crystal	symmetry	system	method	remark	result
(110)-oriented Ru₃CoCa₂B₄ surface	C2, no. 5	slab: large	RPBE	-	RPBE-calculated hydrogen adsorption energy ΔE_H* -0.79 eV; DFT-RPBE CO adsorption energy -2.336 eV; relative adsorption energy Ead(H) − Ead(CO) at the RPBE level 1.54 eV
(101̄0)-oriented InAg₆ surface	R3̄, no. 148	-	RPBE	relaxed again to a volume 8% larger than its try's	RPBE-calculated hydrogen adsorption energy ΔE_H* 0.32 eV
(100)-oriented NiV₆Si surface	Pm3̄, no. 200	-	RPBE	-	RPBE-calculated hydrogen adsorption energy ΔE_H* -0.77 eV; RPBE-calculated sulfur adsorption energy ΔE_S* -2.973 eV; ΔE_H* − ΔE_S* (RPBE) 2.20 eV
(010)-oriented Ga₆Fe₆Li surface	Immm, no. 71	-	RPBE	-	RPBE-calculated hydrogen adsorption energy ΔE_H* -0.72 eV; RPBE-calculated nitrogen adsorption energy ΔE_N* -0.62 eV; ΔE_H* − ΔE_N* (RPBE) -0.09 eV
(111)-oriented InPd₇ surface	Fm3̄m, no. 225	-	RPBE	-	RPBE-calculated hydrogen adsorption energy ΔE_H* -0.50 eV
(0001)-oriented La₂CCl surface	R3̄m, no. 166	-	RPBE	-	RPBE-calculated hydrogen adsorption energy ΔE_H* -0.61 eV; RPBE-calculated nitrogen adsorption energy ΔE_N* -1.14 eV; ΔE_H* − ΔE_N* (RPBE) 0.527 eV
(010)-oriented Ru₇Ba₂O₁₈ surface	P1̄, no. 2	-	RPBE	-	RPBE-calculated hydrogen adsorption energy ΔE_H* -1.07 eV; DFT-RPBE CH₃ adsorption energy 0.38 eV; relative adsorption energy Ead(H) − Ead(CH₃) at the RPBE level -1.45 eV
(0001)-oriented Pd₂BiTe₂ surface	P6₃/mmc, no. 194	-	RPBE	-	RPBE-calculated hydrogen adsorption energy ΔE_H* 0.64 eV
Pt5Ge2	C2/c	(010) surface, slab: large	RPBE	-	RPBE-calculated hydrogen adsorption energy ΔE_H* -0.34 eV; RPBE-calculated sulfur adsorption energy ΔE_S* -0.977 eV; ΔE_H* − ΔE_S* (RPBE) 0.64 eV
(001)-oriented Zr₄ScN₅ surface	I4/m, no. 87	slab: large	RPBE	-	RPBE-calculated hydrogen adsorption energy ΔE_H* -0.01 eV
Hf4PdCu	Cmmm	(131) surface	RPBE	-	RPBE-calculated hydrogen adsorption energy ΔE_H* -1.02 eV
In₂TlPd₂	P3̄m1, no. 164	-	RPBE	relaxed again to a volume 8% larger than its try's	RPBE-calculated hydrogen adsorption energy ΔE_H* 0.25 eV
(010)-oriented IrFe₂ surface	Cmcm, no. 63	-	RPBE	-	RPBE-calculated hydrogen adsorption energy ΔE_H* -0.43 eV; DFT-RPBE CH₃ adsorption energy 0.76 eV; relative adsorption energy Ead(H) − Ead(CH₃) at the RPBE level -1.19 eV
(104)-oriented Zn₃Ni₄Si surface	P4/mmm, no. 123	-	RPBE	-	RPBE-calculated hydrogen adsorption energy ΔE_H* -0.38 eV
(0001)-oriented Ni₅GeSi surface	P6₃cm, no. 185	slab: large	RPBE	-	RPBE-calculated hydrogen adsorption energy ΔE_H* -0.51 eV; RPBE-calculated sulfur adsorption energy ΔE_S* -2.069 eV; ΔE_H* − ΔE_S* (RPBE) 1.56 eV
Ho2NiIn	Cmcm	(111) surface, slab: large	RPBE	-	RPBE-calculated hydrogen adsorption energy ΔE_H* -0.66 eV